Calculated properties

Q: What does r²SCAN on r²SCAN+rVV10 geometries give for an N atom (bonded to 2 C and Hf; one of 2 alike) of intact adsorbed Hf(NEtMe)4 on hydroxylated monoclinic ZrO2(-111), with 4.5 bridging OH per nm² (coverage 0.75 per nm²) (remark: at best metastable, as a reacted form is lower; a bond of the surface opens)?
A: The Bader charge of N (ground state) is -1.28 e, the Bader charge of N (with the core hole, counting its charge) is -1.20 e, the adsorbate's gain of Bader electrons with the core hole (which overstates the charge transfer) is 0.19 and the range of the initial-state N 1s shifts over the like atoms (highest less lowest) is 0.07 eV.

Task: estimate the r²SCAN with semicore states result for a Zn atom (bonded to 4 O at 1.90 to 2.13 Å) in amorphous gallium-zinc oxide (1:2 Ga:Zn) (melt-quench model no. 7, without defects) (remark: such values missed their lab check; a learned potential made the glass).
Answer: quadrupole coupling C_Q of ⁶⁷Zn 26.6 MHz

Q: What does DD-r²SCAN give for W at an interstitial site (W_i) in m-hafnia (total magnetic moment 1 μB for q = -3 and 0 μB for q = -4) (remark: one charge is never the lowest (negative U); the host also self-traps holes; such values missed their lab check)?
A: The emission width at 0 K (hole capture at charge -4) is 0.38 eV.

Task: estimate the r²SCAN+rVV10 result for the etch step (*N)2(*NH)SiCl + H2O(g) → (*N)2(*NH)Si(OH) + HCl(g) (H2O replacing Cl) on β-Si3N4(0001) (NH2: 6.0 nm⁻², NH: 6.0 nm⁻²) (1.50 nm² surface cell).
Answer: change in the cell's outward dipole (after the step, with any gaseous product gone, from the surface before the step) 0.13 e Å

Task: estimate the r²SCAN on r²SCAN+rVV10 geometries result for the reaction Si-O + HCl → Si-Cl + H-O of one molecule with one Si-O bond in normal-density SiO2 continuous random network generated by bond switching (one bond selected for low E_product, r = 1.63 Å, θ(Si–O–Si) = 130°, nearest neighbors of attacked Si: 4 O, of leaving O: 2 Si) (remark: barely checked against measurements; the glass is a bond-switching model; probably about 0.2 eV too low, to judge by coupled cluster on molecules).
Answer: transition-state energy (relative to the free gas and the empty glass) 1.04 eV and activation barrier (from the molecule's lowest state beside the bond) 1.10 eV

Q: What does rev-vdW-DF2//r²SCAN+rVV10 give for the ligand transfer F* + NbCl5 → Cl* + NbFCl4, which hands Cl to a top Ga atom (originally bonded to 3 F and 2 O) on fluorinated β-Ga2O3(010), with 11.6 F per nm² (1.37 nm² cell) (remark: not checked against measurements; the surface is metastable, as it has a lower form)?
A: The energy of the most strongly bound state found (relative to the separated reactants) is -2.21 eV.

Task: estimate the B3LYP-D4/C-PCM with no outer waters result for [Sb(H3SiO4)(OH)2] in aqueous solution (trigonal pyramidal, singlet, ligand bound by 1 O, protonated at O ×3; ligand, in any protonation state: silicate).
Answer: O-H bond length of the most positive H 0.969 Å, zero-point energy 194.8 kJ/mol and coordination number of Sb 3

Task: estimate the rev-vdW-DF2 result for solid C12H28GeN2S2Te (SMILES CN(C)CC(C)(C)[S][Ge]1([Te-])[S]C(C)(C)C[N+]1(C)C) (molecular crystal, sp. gr. P21/c, Z(primitive) = 4).
Answer: density 1.735 g/cm³ and lattice constant along the unique axis 19.292 Å

Task: estimate the HSE06 result for interstitial O near the interface of amorphous HfO2 on amorphous In3GaZn2O8 (0.8 Å into the amorphous HfO2 from interface 2, bonded to 3 Hf + 1 Zn at charge 0, bonded to 3 Hf + 1 Zn at charge -2) (remark: one site in one model).
Answer: net spin moment (charge state -1) 1 μB, length of the O atom's shortest bond, to Zn (charge state -1) 2.128 Å, intrinsic atomic orbital (IAO) charge of the O atom (charge state -1) -0.73 e and largest Hirshfeld spin of one atom, on O (charge state -1) 0.47 μB

Task: estimate the r²SCAN result for a Zn-on-Al substitution (ZnAl) in alpha-aluminum oxide (R-3c) (total magnetic moment 1 μB for q = 0 and 0 μB for q = -1) (remark: such energies were too low in their lab check).
Answer: vertical emission energy if radiative (electron capture at charge 0) 5.61 eV and vertical photoionization energy (hole release from charge 0) 1.54 eV

Q: What does r²SCAN give for a Ga atom (with a share of the trapped electrons; neighbours O at 1.89, 1.92 and 1.92 Å; H at 2.13 Å; nearest metal Ga at 2.39 Å; 1.44 Å from the defect) at an O vacancy holding one H (charge -1; as H on metal; the missing O was bonded to 1 In and 2 Ga; nearest metals Ga at 1.4 Å, Ga at 1.6 Å, In at 2.4 Å, Ga at 2.9 Å and Ga at 3.4 Å) in amorphous indium-gallium oxide (1:5 In:Ga) (remark: not checked against measurements; a learned potential made the glass; metals trap two of the electrons, and in HSE06 such forms are almost never as stable as charge +1; without the cell's charged background, about 0.2 eV higher per unit of positive charge; with the core hole its sign may differ)?
A: The initial-state Ga 1s binding-energy shift (relative to its element's mean in the defect-free film) is -0.11 eV and the initial-state Ga 1s binding-energy shift (relative to the same atom without the defect) is -0.05 eV.

Q: What does r²SCAN with semicore states give for a Ga atom (bonded to 4 O at 1.82 to 1.88 Å) in amorphous In-Ga-Zn oxide (In:Ga:Zn = 5:1:6) (defect-free, quenched sample 6) (remark: such values missed their lab check; a learned potential made the glass)?
A: The quadrupole coupling C_Q of ⁷¹Ga is -10.1 MHz.

Q: What does HISS give for O_i near the SiO2/4H-SiC(1-100) interface (4.7 Å into the amorphous SiO2 from interface 2, bonded to 1 O + 1 Si at charge 0, bonded to 2 Si at charge -2, Fermi level at the VBM of 4H-SiC, against O2 molecules) (remark: one site in one model; not checked against measurements)?
A: The formation energy (charge 0) is 1.48 eV, the formation energy (charge -1) is 3.15 eV and the formation energy (charge -2) is 4.88 eV.

Task: estimate the r²SCAN+rVV10 on rescaled r²SCAN geometries result for F migration by the interstitial mechanism in Ta4N5 (I4/m) (on the way F takes a site of N and pushes that atom out) (remark: not checked against measurements; the barrier for three-dimensional diffusion is at rougher settings; one hop wasn't confirmed by a DFT saddle, so a barrier may be higher).
Answer: migration barrier for diffusion in three dimensions (without zero-point energy) 3.68 eV and migration barrier for diffusion in three dimensions (with zero-point energy from r2SCAN) 3.68 eV

Task: estimate the r²SCAN+rVV10 result for AlEt3 adsorbed on Si(111), with one Cl on each top Si atom (undissociated, 0.87 molecules/nm²) (remark: not checked against measurements; counts from the monomer, though the vapour can be largely dimers).
Answer: adsorption energy (negative if bound) -0.53 eV

Task: estimate the r²SCAN result for Cl diffusing interstitially in cobalt monosilicide (CoSi) (P2_13) (highest TS for 3D diffusion, Cl coordination: 2 Co + 3 Si, off-lattice host Co).
Answer: Bader charge of Cl -1.02 e and Bader volume of Cl 13.1 Å³

Task: estimate the ωB97X-D3(BJ) result for the ligand redistribution Ta(CH3)3I2(g) + Al(CH3)3(g) → Ta(CH3)4I(g) + Al(CH3)2I(g).
Answer: Ta-C distance (new bond in the first product) 2.15 Å, Ta-C Mayer bond order (new bond in the first product) 1.11, Hirshfeld charge on the Ta in the first product 0.69 e, Al-I distance (new bond in the second product) 2.47 Å, Al-I Mayer bond order (new bond in the second product) 1.13 and Hirshfeld charge on the Al in the second product 0.53 e

Task: estimate the LAK on r²SCAN geometries result for an O atom (bonded to 3 In; 3.38 Å from the defect) at an O vacancy (charge 0; the missing O was bonded to 3 In; nearest metals In at 1.5 Å, In at 2.3 Å, In at 2.8 Å, In at 3.8 Å and In at 3.9 Å) in amorphous In-Ga-Zn oxide (In:Ga:Zn = 4:1:1) (remark: such values missed their lab check; a learned potential made the glass; includes a lasting rearrangement of the glass).
Answer: quadrupole coupling C_Q of ¹⁷O 2.03 MHz

Q: What does binary-encounter-Bethe (BEB) theory on G0W0 levels//ωB97X-D3(BJ) give for gaseous LuF (name: lutetium monofluoride) (remark: not checked against measurements)?
A: The electron-impact ionization rate coefficient (Maxwellian electrons, kT = 2 eV) is 1.1e-15 m³/s, the electron-impact ionization rate coefficient (Maxwellian electrons, kT = 3 eV) is 5e-15 m³/s, the electron-impact ionization rate coefficient (Maxwellian electrons, kT = 5 eV) is 1.9e-14 m³/s and the electron-impact ionization rate coefficient (Maxwellian electrons, kT = 10 eV) is 6.2e-14 m³/s.

Task: estimate the LAK on r²SCAN geometries result for an O atom (bonded to 1 In, 2 Ga and 1 Zn; to 1 In, 1 Ga and 1 Zn without the defect; 3.36 Å from the defect) at an O vacancy with one H 3.1 Å away (charge -1; as H on metal; the missing O was bonded to 1 In, 2 Ga and 1 Zn; the metals nearest to the vacant site are Zn at 1.6 Å, In at 2.0 Å, Ga at 2.3 Å, In at 3.2 Å and Ga at 3.4 Å) in InGaZnO4 (amorphous, low density, 5.24 g/cm³) (remark: such values missed their lab check; a learned potential made the glass; it may ionize in a larger cell; metals trap two of the electrons, and in HSE06 such forms are almost never as stable as charge +1).
Answer: quadrupole coupling C_Q of ¹⁷O -2.27 MHz

Q: What does r²SCAN give for amorphous indium gallium magnesium oxide (In:Ga:Mg = 1:1:1 in atomic ratio) with interstitial hydrogen (averaged over sites) (remark: a learned potential made the glass; not checked against measurements; in r2SCAN it would probably ionise first at some sites)?
A: The lowest single-hop barrier (charge -1, H moves among the metals) is 0.84 eV.

Q: What does transition-state theory on r²SCAN+rVV10 give for one H2O molecule in vitreous GeO2 (at the bottleneck in one periodic cell, closest contact 1.93 Å between H of the gas and O of the glass, opening centred 2.01 Å from the nearest atom of the undisturbed structure) (remark: not checked against measurements; a learned potential made the glass; may hold only below about 10^-1 Pa; one of the path's saddles is unconfirmed, so the barrier may be too low; a lower path may be missing; uncertain by an order of magnitude or more; a real film may be far more permeable)?
A: The log10 of the permeability in mol/(m s Pa) (that cell's, dilute gas, 25 °C) is -13.5.

Task: estimate the r²SCAN with half a core hole result for an O atom (neighbours Ga at 1.87 Å (which has 4 O), Zn at 1.99 Å (4 O), Zn at 2.02 Å (4 O), Zn at 2.26 Å (3 O); 3.45 Å from the defect) at an O vacancy (charge 0; the missing O was bonded to 4 Zn; nearest metals Zn at 1.6 Å, Zn at 1.8 Å, Zn at 1.8 Å, Zn at 2.9 Å and Zn at 3.1 Å) in a-In–Ga–Zn–O with cation ratio In:Ga:Zn = 1:3:6 (smeared by 1 eV, energy axis anchored to the peak position measured for ZnO) (remark: such values missed their lab check; a learned potential made the glass).
Answer: onset of the O K-edge absorption (where the cross-section reaches 0.25 Mb) 531.95 eV, centroid of the O K-edge absorption (over 528 to 548 eV) 538.73 eV and peak energy of the O K-edge absorption (the only peak) 536.8 eV

Task: estimate the ωB97X-D3(BJ) result for the product complex of the gas-phase protolysis Rh(MeCp)(chd) + CH3CH2OH → Rh(CH3CH2O)(chd) + MeCpH (singlet; MeCpH: 1-methylcyclopentadiene, chd: 1,3-cyclohexadiene).
Answer: entropy at 298 K and 1 bar relative to the separated reactants -173.3 J/(mol K) and total Hirshfeld charge on the first reactant's atoms 0.29 e

Q: What does ωB97M-V//ωB97X-D3(BJ) give for the gas-phase dissociation Co(EtCp)F⁺ → CoF + EtCp⁺ (remark: not checked against measurements; a ground state's spin is unsure; spin-contaminated)?
A: The dissociation energy at 0 K is 3.29 eV.

Task: estimate the r²SCAN result for wurtzite GaN with 16.7% Zn and 16.7% Sn on the cation sublattice (zero stress, single Ga32Zn8Sn8N48 SQS, homogeneous polarization switching via the nonpolar h-BN-like phase) (remark: not checked against measurements).
Answer: switching barrier 393.9 meV per formula unit, energy of the reversed state relative to the start, with the dopants left in place -2.7 meV per formula unit and spontaneous polarization (half the charge switched along c) 127.8 μC/cm²

Task: estimate the G0W0@ωB97X-D3(BJ)//ωB97X-D3(BJ) result for gaseous SnF4(thf) (name: tetrafluoro(tetrahydrofuran)tin) (remark: not checked against measurements).
Answer: binding energy of occupied level 14 (counted from the highest, with levels of like energy grouped) 17.8 eV, binding energy of occupied level 15 (counted from the highest, with levels of like energy grouped) 18.4 eV, binding energy of occupied level 16 (counted from the highest, with levels of like energy grouped) 19.2 eV, binding energy of occupied level 17 (counted from the highest, with levels of like energy grouped) 21.1 eV, binding energy of occupied level 18 (counted from the highest, with levels of like energy grouped) 21.2 eV and binding energy of occupied level 19 (counted from the highest, with levels of like energy grouped) 25.2 eV

Task: estimate the ωB97M-V//r²SCAN+rVV10 result for SiMe3(NMe2) adsorbed on GaN(10-10), with one NH2 on each top Ga and one H on each top N (coverage 1.01 per nm², intact) (remark: not checked against measurements).
Answer: adsorption energy (negative if bound) -0.65 eV

Q: What does HSE06 on r²SCAN geometries give for a Zn atom (bonded to 4 O; 3.94 Å from the defect) at interstitial H (charge +1; as a hydroxyl; nearest metals In at 2.6 Å, In at 2.6 Å, In at 2.8 Å, Zn at 2.9 Å and Zn at 3.1 Å) in amorphous In-Zn oxide (In:Zn = 1:1) (remark: such values missed their lab check; a learned potential made the glass)?
A: The quadrupole coupling C_Q of ⁶⁷Zn is 32.3 MHz.

Q: What does harmonic transition-state theory on RPBE//rev-vdW-DF2 give for the reaction Cu(CF3C(O)CC(CF3)O)(hfac)* → Cu(hfac)* + CF3C(O)CC(CF3)O* on Al/Cu-terminated θ-CuAl2(101) (hfac: hexafluoroacetylacetonate) (remark: the surface itself rearranges)?
A: The log10 of the forward rate constant in s⁻¹ (200 °C) is 8.8, the log10 of the forward rate constant in s⁻¹ (300 °C) is 9.5 and the log10 of the forward rate constant in s⁻¹ (400 °C) is 9.9.

Q: What does r²SCAN give for a Ga atom (bonded to 4 O; 3.47 Å from the defect) at interstitial H (charge -1; as H on metal; nearest metals Ga at 1.5 Å, Zn at 2.1 Å, Ga at 2.7 Å, Zn at 2.9 Å and Ga at 3.1 Å) in amorphous gallium-zinc oxide (1:1 Ga:Zn) (remark: not checked against measurements; a learned potential made the glass; usually not the lowest form at this charge; includes a lasting rearrangement of the glass; without the cell's charged background, about 0.2 eV higher per unit of positive charge; with the core hole its sign may differ)?
A: The initial-state Ga 1s binding-energy shift (relative to its element's mean in the defect-free film) is -0.45 eV and the initial-state Ga 1s binding-energy shift (relative to the same atom without the defect) is -0.11 eV.

Task: estimate the RPBE//rev-vdW-DF2 result for the reaction Ni(tmeda)Cl2(g) + 5 SiH2Cl2(g) → NiSi(s) + tmeda(g) + 4 SiHCl3(g) + 3 H2(g) (tmeda: tetramethylethylenediamine) (remark: this method missed its lab check, putting depositions too far uphill).
Answer: electronic reaction energy -2.06 eV, reaction free energy with each gas at 1 bar (200 °C) -3.29 eV, reaction free energy with each gas at 1 bar (300 °C) -3.50 eV and reaction free energy with each gas at 1 bar (400 °C) -3.72 eV